The reaction O-H* + RuO4 → O-RuO3(OH)* at a full inhibitor layer of acetic acid (bound by AcOH + OH* → C2H3O2* + H2O; 3.4 per nm²) on amorphous SiO2 with 4.1 OH per nm² (1.45 nm² cell, gas at 10 Pa) was studied in transition-state theory on optB88-vdW//r2SCAN+rVV10 (remark: not checked against measurements; one patch of a glass that a learned potential made; the product can fall back, so it assumes a further step that takes 1 s; the slab has a lower form; with estimated vibrations), where its log10 of the site-normalized net reaction rate in s⁻¹ at 150 °C, with competing channels neglected equals -25.3, its log10 of the site-normalized net reaction rate in s⁻¹ at 250 °C, with competing channels neglected equals -22.8 and its log10 of the site-normalized net reaction rate in s⁻¹ at 350 °C, with competing channels neglected equals -21.1.
Within transition-state theory on optB88-vdW//r2SCAN+rVV10, the reaction [C4H10O3Si]H* + Hf(NMe2)4 → [C4H10O3Si]Hf(NMe2)3* + HNMe2 (Hf(NMe2)4 = tetrakis(dimethylamido)hafnium) at a full inhibitor layer of butyltrihydroxysilane (bound by Si(nBu)(OH)3 + NH2* → SiC4H11O3* + NH3; 3.4 per nm²), less one molecule per cell, on amorphous Si₃N₄ film surface with NH₂ and NH site densities of 4.3 and 4.3 nm⁻², respectively (1.16 nm² cell, gas at 10 Pa) (remark: not checked against measurements; an unconfirmed saddle; its edge-sharing tetrahedra may be unusually reactive; one patch of a glass that a learned potential made; the reference layer relaxed to a lower form; the separated products may be too high; the slab has a lower form; with estimated vibrations) is found to have a log10 of the site-normalized net reaction rate in s⁻¹ at 150 °C, with competing channels neglected of 4.1, a log10 of the site-normalized net reaction rate in s⁻¹ at 250 °C, with competing channels neglected of 4.1 and a log10 of the site-normalized net reaction rate in s⁻¹ at 350 °C, with competing channels neglected of 4.0.